Relaxed structures from a DFT study of interstitial O near the interface of SiO2 on Si3N4

They can include metastable forms and reference structures, such as a clean host or a free molecule. Learned potentials proposed many of the starting structures, and made any amorphous part.

A periodic cell (H22N162O151Si194, charge -1, net moment 1 μB), relaxed in HSE06:
529
Lattice="11.3 11.3 0 -11.3 11.3 0 0.0291 0.0511 25.4063" pbc="T T T"
Si 1.042 7.948 0.001
O -5.008 10.179 0.124
Si -4.437 8.662 0.225
O 6.297 10.201 0.235
O -2.261 5.912 0.329
Si 6.841 8.672 0.278
Si -8.101 9.755 0.302
O -0.779 10.603 0.325
N 1.75 17.823 0.283
N 1.785 6.476 0.366
N -0.586 7.885 0.446
Si 3.216 9.736 0.36
O 10.413 10.638 0.372
O -2.28 17.21 0.36
N -0.61 19.211 0.439
Si -1.771 2.254 0.749
Si -1.629 13.569 0.707
O 5.039 17.249 0.684
O 5.01 5.927 0.803
N -7.118 8.392 0.786
N 4.194 8.368 0.848
N 1.675 9.259 0.908
N 1.652 20.608 0.863
O -0.303 2.945 0.96
O -0.196 14.276 0.984
Si 6.174 16.109 0.961
Si 1.084 2.05 1.073
N -7.529 11.17 1.083
Si 1.19 13.359 1.062
Si -5.162 16.101 1.095
N 3.749 11.132 1.169
Si 3.512 15.195 1.204
N -3.096 3.121 1.32
Si 3.466 3.825 1.343
Si -5.798 10.929 1.282
N -2.979 14.404 1.28
Si -1.293 6.623 1.41
Si 5.483 10.959 1.382
N 5.146 14.794 1.431
Si -1.279 17.923 1.415
N -5.019 12.345 1.631
O 2.633 13.865 1.562
O 2.508 2.554 1.676
N -6.215 14.817 1.736
N -4.678 8.005 1.808
N -2.007 12.188 1.835
N 6.142 12.404 1.78
N 6.637 7.972 1.853
Si -0.639 11.148 1.883
Si 10.54 11.164 1.936
N 9.164 12.206 1.911
Si 1.528 17.447 1.907
N -0.104 5.51 2.009
Si 1.516 6.133 1.986
N -0.083 16.819 1.985
Si -3.505 12.909 2.065
N 0.62 0.905 2.229
N 0.723 12.196 2.212
Si 7.648 12.954 2.167
N 2.708 16.303 2.218
N 2.71 4.964 2.354
N -4.21 5.33 2.359
Si -6.279 8.43 2.352
Si 5.038 8.417 2.408
N -4.159 16.58 2.429
Si 1.295 9.184 2.601
Si 1.281 20.506 2.563
Si -5.761 13.467 2.734
Si -3.329 3.944 2.826
N -6.111 10.068 2.791
Si -3.207 15.203 2.798
Si -3.929 6.942 2.923
N -2.165 7.111 2.89
H -1.048 9.085 2.94
N -0.321 9.786 2.86
N 5.189 10.039 2.866
Si -7.556 11.034 2.876
Si 5.334 13.664 2.859
N -2.126 18.401 2.912
N -0.341 21.087 2.864
Si 3.74 11.005 2.973
Si -3.88 18.221 2.959
N 1.48 18.851 3.042
H -1.042 20.363 2.974
N 1.46 7.533 3.098
N -4.192 13.861 3.404
Si -0.198 15.871 3.426
H 3.669 18.137 3.405
Si -0.344 4.612 3.455
H 3.639 6.853 3.483
N -8.932 10.199 3.497
N 6.983 13.963 3.474
N 2.365 10.139 3.562
N -6.99 12.576 3.631
O 4.366 15.006 3.551
N 0.857 3.426 3.75
N -1.835 3.846 3.728
N -6.898 7.485 3.655
N 4.417 7.454 3.705
N 4.233 12.515 3.75
N 1.043 14.705 3.666
N -1.726 15.13 3.712
Si 0.689 1.697 3.838
Si 0.755 13.002 3.84
Si 2.686 15.482 3.768
Si 2.362 4.234 3.859
H -1.568 13.053 4.017
H -1.595 1.844 4.086
N -0.849 1.287 4.471
Si -1.668 6.703 4.523
N -0.798 12.583 4.459
Si -1.583 17.966 4.532
N -0.16 5.988 4.647
N 6.846 7.335 4.593
N -4.497 7.359 4.566
N -0.066 17.249 4.628
N 2.4 5.654 4.749
Si 1.326 6.903 4.739
N 2.55 16.942 4.655
Si 1.424 18.159 4.666
N -9.348 12.438 4.899
N 3.416 3.514 4.998
N 1.9 12.374 4.987
N -2.887 5.535 5.099
Si -6.084 7.162 5.136
Si -9.417 10.711 5.088
Si 1.868 10.661 5.138
Si -7.783 13.153 5.1
N -2.81 16.811 5.106
Si 5.26 7.168 5.166
Si 3.457 13.088 5.225
H -3.861 13.757 5.186
H 7.382 13.784 5.205
N 3.169 14.725 5.367
Si -2.205 15.272 5.427
Si -2.289 4.002 5.451
N 0.299 10.339 5.703
N 0.32 21.709 5.673
N -2.06 7.758 5.839
Si -1 11.585 5.776
Si 10.27 11.595 5.786
N -2 19.035 5.848
Si -3.541 6.828 5.907
N -3.214 13.993 5.947
Si -3.477 18.098 5.914
Si 3.304 4.972 5.966
N 4.871 5.63 6.021
N 8.047 13.992 5.966
Si 3.245 16.291 6.027
N 4.837 16.932 6.03
N 1.85 7.668 6.233
N -8.242 10.13 6.23
N 1.876 18.958 6.175
N 3.073 10.092 6.269
N -2.379 10.666 6.266
N 8.917 10.654 6.277
H -0.346 16.186 6.337
H -0.483 5.001 6.364
H -5.761 10.645 6.428
N -6.251 8.246 6.533
H 5.571 10.58 6.49
N 5.071 8.223 6.568
N -1.065 15.536 6.631
N -1.151 4.298 6.656
N -7.129 12.817 6.677
Si -7.952 8.503 6.771
Si 3.359 8.476 6.806
N 4.189 12.739 6.759
Si -2.02 9.063 6.883
Si -1.996 20.354 6.882
Si -7.035 11.114 6.965
Si 4.294 11.051 7.014
N -0.579 0.835 7.325
N -0.568 12.122 7.323
N 2.287 5.147 7.383
N -4.315 6.533 7.386
Si 0.332 10.599 7.402
Si -5.497 16.541 7.426
N 2.207 16.503 7.404
Si 5.774 16.546 7.426
N -4.276 17.812 7.387
Si 0.355 21.93 7.376
Si -3.821 13.771 7.53
Si 7.458 13.766 7.554
N -5.23 14.816 7.636
N -3.625 9.147 7.72
N 7.708 9.123 7.739
Si -3.329 10.878 7.73
N 6.051 14.816 7.667
Si 1.794 18.122 7.743
Si 1.832 6.766 7.757
Si -4.991 8.116 7.827
Si 6.345 8.092 7.846
Si 7.981 10.862 7.754
N 6.8 12.14 7.938
N -4.508 12.155 7.901
N -0.535 20.576 7.949
N -0.571 9.25 7.974
N -9.671 11.503 8.138
Si -6.62 13.827 8.077
Si 4.664 13.815 8.095
Si -1.057 3.78 8.242
N 1.623 11.463 8.154
Si -1.031 15.066 8.234
N 0.58 3.146 8.267
N 3.172 7.657 8.34
N 0.594 14.423 8.301
N 3.142 19.009 8.32
Si 0.527 1.483 8.408
Si 0.538 12.761 8.414
N -2.377 2.695 8.507
N -2.37 14 8.497
Si 1.957 4.041 8.632
Si 1.946 15.36 8.641
N -7.093 10.838 8.695
N 4.215 10.782 8.746
N 4.882 16.837 8.839
N 4.924 5.514 8.851
N -8.031 14.368 8.876
N 3.267 14.397 8.888
N 0.585 6.922 8.955
N 0.569 18.271 8.962
N -2.435 11.146 9.173
N 8.886 11.134 9.19
Si 5.657 11.644 9.249
Si -5.638 11.658 9.221
Si 0.228 8.573 9.309
Si 0.229 19.918 9.315
Si 4.315 6.986 9.439
N -5.695 8.137 9.446
Si 2.59 10.935 9.443
Si -8.71 10.967 9.43
Si 4.277 18.315 9.421
N 5.641 8.109 9.465
N -1.082 4.835 9.597
Si -1.893 12.738 9.566
Si 9.409 12.737 9.573
N -1.074 16.146 9.569
H -5.997 16.259 9.608
H 5.241 16.28 9.604
N -6.2 13.146 9.702
N 5.073 13.127 9.717
N 1.681 9.516 9.873
N 1.681 20.857 9.874
N -0.211 1.255 9.97
N -0.22 12.529 9.967
H -1.96 16.199 10.048
H -1.924 4.795 10.15
N 1.709 4.803 10.171
Si 0.247 5.712 10.211
N 1.691 16.126 10.174
Si 0.236 17.041 10.199
N -4.838 10.637 10.287
N 6.478 10.624 10.302
Si -7.728 13.585 10.409
Si 3.55 13.585 10.413
Si -3.253 11.165 10.662
Si 8.06 11.159 10.676
N -8.891 12.29 10.666
N 2.396 12.277 10.668
Si -5.437 9.126 10.824
Si 5.879 9.114 10.837
N -0.4 8.65 10.903
N -0.403 19.997 10.908
N 3.87 6.472 11.032
N -2.859 12.859 10.966
N 8.443 12.856 10.973
N 3.851 17.79 11.021
H -2.501 18.348 11.041
H -2.503 7.002 11.059
Si 2.932 5.005 11.348
Si 2.916 16.319 11.347
Si 0.655 0.855 11.367
Si 0.648 12.135 11.364
Si 1.167 9.186 11.469
Si 1.171 20.516 11.471
N -7.618 14.765 11.706
N 3.658 14.771 11.709
Si -1.326 7.507 11.779
N -0.138 17.556 11.839
Si -1.328 18.844 11.775
N -0.127 6.224 11.852
O -4.257 8.731 11.907
O 7.053 8.728 11.929
N -6.83 9.165 11.901
N 4.48 9.151 11.905
N -2.594 10.74 12.217
N 8.71 10.746 12.236
Si -7.539 7.632 12.304
Si 3.77 7.619 12.311
N -10.347 10.681 12.28
N 0.943 10.653 12.274
N 2.044 7.996 12.403
N 2.037 19.317 12.399
Si -2.213 12.452 12.474
Si 9.084 12.459 12.485
N -0.513 1.588 12.592
N -0.511 12.874 12.588
O 2.244 5.403 12.78
O 2.232 16.722 12.779
Si 1.162 6.598 12.938
O -5.68 16.031 12.939
O 5.603 16.033 12.931
Si 1.15 17.919 12.93
Si -3.863 9.925 12.982
Si 7.44 9.93 12.998
N -5.208 11.053 13.017
N 6.09 11.053 13.024
Si -6.761 14.828 13.246
Si 4.524 14.829 13.244
N -1.687 8.147 13.325
Si -6.685 10.237 13.297
Si 4.617 10.227 13.299
N -1.688 19.464 13.33
H -1.123 8.968 13.512
O -8.026 11.126 13.509
O 3.269 11.106 13.501
H -1.128 20.286 13.522
O -5.88 13.534 13.581
O 5.408 13.536 13.578
N -6.643 7.049 13.742
N 4.666 7.042 13.75
O -3.25 12.924 13.656
O 8.04 12.932 13.663
Si 1.709 10.734 13.788
Si -9.586 10.753 13.795
Si -5.292 5.959 13.907
O -3.844 6.747 13.89
Si -4.781 12.435 13.937
Si 6.508 12.439 13.942
Si -5.282 17.256 13.919
O -3.836 18.048 13.907
Si 0.122 1.884 14.126
Si 0.122 13.174 14.122
O 1.194 3.081 14.181
O 1.183 14.382 14.189
O 0.849 6.876 14.518
Si -2.891 7.938 14.518
O 0.838 18.194 14.51
Si -2.887 19.245 14.529
O 3.609 3.727 14.605
N -3.733 9.437 14.634
N 7.568 9.443 14.65
O -10.364 11.874 14.623
O 0.944 11.866 14.611
O 3.599 15.03 14.606
O 1.523 9.421 14.679
O 1.532 20.735 14.677
N -6.45 9.544 14.881
N 4.851 9.541 14.886
O -1.035 2.174 15.194
Si -6.779 7.918 15.229
Si 4.528 7.914 15.235
O -1.038 13.453 15.188
O -5.101 5.163 15.318
O -5.097 16.459 15.33
Si 2.249 3.296 15.405
Si 2.241 14.597 15.41
Si 1.545 8.017 15.457
O -4.9 11.827 15.451
O 6.39 11.831 15.457
Si 1.538 19.329 15.452
Si -5.015 10.191 15.611
Si 6.281 10.194 15.622
O 3.063 7.621 15.824
O 3.056 18.928 15.822
O -2.195 7.769 15.964
O -2.187 19.079 15.973
O -8.879 13.192 16.25
O 2.414 13.19 16.25
O -5.66 7.405 16.314
O 5.646 7.403 16.321
O 1.533 4.384 16.425
O 1.535 15.686 16.436
Si -4.966 5.976 16.704
Si -4.959 17.276 16.714
Si -1.05 2.01 16.794
O -0.794 5.814 16.837
Si -1.05 13.301 16.788
O -0.793 17.114 16.831
O 0.848 8.241 16.889
O 0.831 19.558 16.877
Si -2.003 6.803 17.241
O -5.151 9.975 17.223
O 6.139 9.973 17.234
O -2.546 12.884 17.151
O 8.757 12.88 17.151
Si -1.995 18.106 17.246
O 0.089 0.984 17.276
O -3.476 6.105 17.332
O 0.087 12.272 17.271
O -3.468 17.408 17.337
Si 0.228 4.686 17.383
Si -9.605 12.216 17.379
Si 1.692 12.208 17.376
Si 0.222 15.985 17.386
O -0.704 3.388 17.521
O -9.334 10.595 17.489
O 1.974 10.588 17.485
O -0.702 14.681 17.509
O 5.467 16.441 17.737
O -5.818 16.445 17.756
Si 1.235 9.261 18.102
Si 1.222 20.567 18.098
O -6.609 14.123 18.408
O 4.68 14.111 18.383
Si -3.316 13.107 18.542
Si 7.973 13.105 18.534
Si -5.46 10.793 18.594
Si 5.835 10.784 18.61
O -4.014 14.567 18.609
O 7.271 14.563 18.583
O -1.645 7.528 18.659
O -0.194 9.701 18.728
O -6.91 11.491 18.747
O -4.453 12.018 18.677
O 6.844 12.009 18.679
O -9.027 12.891 18.736
O 2.266 12.881 18.735
Si 5.8 15.228 18.734
O -1.636 18.823 18.668
O -0.203 21.001 18.741
O 4.386 11.483 18.767
Si -5.485 15.236 18.758
O 0.646 5.106 18.869
O 0.608 16.411 18.879
Si -7.465 12.962 19.145
Si 3.828 12.96 19.141
O 2.117 8.428 19.204
O 2.11 19.72 19.181
Si -1.318 8.864 19.543
Si -1.32 20.157 19.56
O -2.233 12.801 19.691
O 9.046 12.812 19.694
O -2.729 9.61 19.753
O 8.559 9.584 19.782
O -5.258 9.864 19.909
O 6.039 9.856 19.926
O 3.846 6.588 20.234
O 5.745 15.949 20.168
O -5.538 15.962 20.191
O 3.852 17.903 20.223
Si 0.768 4.985 20.473
Si 2.515 7.497 20.494
Si 0.745 16.295 20.483
Si 2.512 18.801 20.476
O 1.872 3.833 20.722
O -7.375 13.408 20.693
O 3.921 13.43 20.68
O 1.853 15.141 20.707
Si -3.923 9.876 20.831
O 1.32 6.459 20.908
Si 7.367 9.861 20.86
O 1.319 17.766 20.902
Si 4.851 5.637 21.104
O -0.7 8.771 21.051
Si 4.854 16.94 21.083
O -0.703 20.072 21.07
O -0.627 4.55 21.225
Si -2.321 12.313 21.231
Si 8.962 12.314 21.231
O -0.65 15.877 21.252
Si 3.148 3.253 21.527
O -3.633 11.358 21.47
O 7.658 11.352 21.481
Si 3.134 14.572 21.511
O -1.062 11.379 21.617
O 10.227 11.386 21.596
O 2.871 8.473 21.746
O 2.859 19.798 21.711
O -2.335 2.437 22.006
O 4.016 4.548 21.972
O -5.471 6.548 21.968
O 5.79 6.563 22.006
O -4.028 8.748 21.978
O 7.254 8.741 22.022
O -2.341 13.739 21.999
O 4.002 15.869 21.953
Si -0.463 9.974 22.147
Si -0.47 21.293 22.148
O -10.191 10.314 22.348
Si -1.239 3.574 22.41
O 1.115 10.271 22.384
Si -1.265 14.887 22.429
O -8.637 13.782 22.835
O 2.646 13.8 22.813
Si -4.469 7.445 22.857
Si 6.798 7.442 22.906
O -0.003 2.704 22.952
Si 2.184 9.222 22.999
Si -9.132 9.251 22.954
O -0.024 14.018 22.954
O -3.156 6.574 23.248
O -3.226 17.823 23.302
O -1.172 9.474 23.503
O -1.172 20.832 23.521
O -1.926 4.394 23.618
Si 1.394 2.963 23.682
Si 1.384 14.292 23.667
O -1.988 15.662 23.654
O 1.403 15.979 23.681
O 1.45 4.639 23.756
O 1.269 8.158 23.815
O 1.227 19.511 23.769
O 3.673 6.554 24.035
O 3.642 17.926 23.955
O 3.207 9.838 24.105
O -8.101 9.865 24.054
Si -2.915 5.422 24.375
N -5.187 7.84 24.356
N 6.087 7.837 24.412
Si -2.971 16.683 24.44
Si 2.498 16.872 24.512
Si 2.536 5.514 24.605
H -1.702 13.142 24.736
H 9.441 13.13 24.776
O 1.445 1.924 24.918
O -4.323 4.812 24.906
O 1.44 13.228 24.884
O -4.374 16.073 25.026
Si -6.602 7.208 25.082
Si -1.337 9.287 25.098
O 3.315 15.596 25.065
Si -1.379 20.613 25.109
O 3.345 4.244 25.203
Si 4.703 7.179 25.162
O 8.402 8.91 25.322
O -2.861 8.926 25.357
Si 1.037 19.342 25.363
